Calculated properties

* the reaction CH2* → CH* + H* on Ru(10-15): rev-vdW-DF2 C-H distance in the transition state (breaking bond) 1.52 Å, magnitude of the transition state's imaginary frequency (rigid slab) 758 cm-1, net Bader charge on the adsorbate in the transition state -0.52 e, zero-point correction to the forward barrier -0.08 eV